The band of the O-H stretch of hydrogen-bonded OH bonded to two Hf (the 3rd highest in wavenumber of 3 such; one mode per cell) at the reacting site before the step O-H* + (O)2HfCl2* → (O)3HfCl* + HCl (earlier: HfCl4 binds at O-H and loses Cl as HCl, then the grafted group loses Cl as HCl to another O-H; one surface proton had also moved) on hydroxylated monoclinic HfO2(001), with 7.6 bridging OH per nm² (1.1 nm² cell) was studied in DFT (PBEsol) (remark: such values missed their lab check in r2SCAN+rVV10), where its harmonic wavenumber equals 2588 cm-1.
the reaction AlH(CH3)2* → Al(CH3)2* + H* on Al-terminated Al3Ta(110) precovered with 17.9 Ta per nm² (1.4 nm² cell) was studied in harmonic transition-state theory on r2SCAN+rVV10//rev-vdW-DF2 (remark: the same calculation in rev-vdW-DF2 missed its lab check on clean surfaces' barriers; it may split as it lands), where its log10 of the forward rate constant in s⁻¹ (200 °C) equals 11.4, its log10 of the forward rate constant in s⁻¹ (300 °C) equals 11.8 and its log10 of the forward rate constant in s⁻¹ (400 °C) equals 12.1.
Within ωB97X-D3(BJ), gaseous TiCl3(dmae) (name: trichloro(2-dimethylaminoethoxo)titanium) is found to have a smallest Cl-Ti-N angle of 84 degrees, a largest Cl-Ti-N angle of 171 degrees, a smallest Cl-Ti-O angle of 98 degrees, a largest Cl-Ti-O angle of 127 degrees and a N-Ti-O angle of 75 degrees.
Within r2SCAN+rVV10, the etch step (*N)2SiF2 + HF(g) + NH3(g) → (*N)SiF3 + *NH + NH3(g) (HF breaking the Si-N back bond, with NH3 as the proton's relay; once the site has reacted with 1 HF) on amorphous Si₃N₄ with NH₂ and NH surface densities of 4.3 and 4.3 nm⁻² (at the Si atom initially bonded to two F (1.59, 1.60 Å) and two N (1.71, 1.73 Å), 1.71 Å bond cleaved, 1.16 nm² surface cell) (remark: its edge-sharing tetrahedra may be unusually reactive; one patch of a glass that a learned potential made; one site of one small amorphous model; the surface is metastable, as it has a lower form) is found to have a highest occupied level of the slab (after the step, with any gaseous product gone, relative to vacuum) of -4.96 eV, a lowest unoccupied level of the slab (after the step, with any gaseous product gone, relative to vacuum) of -1.05 eV and a change in the cell's outward dipole (after the step, with any gaseous product gone, from the surface before the step) of 0.03 e Å.
the first intermediate in the aqueous cleavage of the Si-N bond of Si(NHSiH3)2(NH2)-NH2 (a cluster model of silicon nitride) by OH⁻ with N(CH3)4⁺ (3 further explicit waters, etchant at 1 mol/L, its parts already together, associative path; at this point: adduct) was studied in B3LYP-D4/C-PCM, where its Si-N distance (bond to the leaving group) equals 1.860 Å, its Si-O distance (new bond) equals 1.852 Å and its angle between the new bond and the bond to the leaving group equals 177 degrees.
the reaction Si3H8* → SiH3SiHSiH3* + H* on Si-terminated TaSi2(10-12) precovered with 15.7 F per nm² (1.53 nm² cell) was studied in r2SCAN+rVV10//rev-vdW-DF2 (remark: the same calculation in rev-vdW-DF2 missed its lab check on clean surfaces' barriers; the layer has a lower arrangement that the search missed; the surface itself rearranges; counts from the reactant's rearranged layer; the top may be too high, as its layer is in a higher form than the reactant's; the search may have missed a lower arrangement of the layer; may include a further rebuilding of the surface; it binds differently on the clean surface), where its energy of the transition state less that on the clean surface, both relative to the gas equals 1.59 eV.
Within RPBE//rev-vdW-DF2, SiH₂I₂(ads) → SiHI₂(ads) + H(ads) on C54-TiSi₂(131) (Si/Ti termination, a < b < c) (remark: it probably has a faster way to split) is found to have an energy of the transition state relative to the gas-phase reactant of -0.61 eV.
Within r2SCAN with HSE06 band edges, Mn on Ba's site in tetragonal BaTiO3 [P4mm] (remark: the perfect host is probably unstable at 0 K; not converged with the cell's size; less sure for a partly filled d or f shell; the carriers may be the host's own; a charge may not be stable; the host's gap is unsure; this method missed its lab check) is found to have a transition level above valence band (+2/+1) of 0.34 eV and a transition level below conduction band (+2/+1) of 2.97 eV.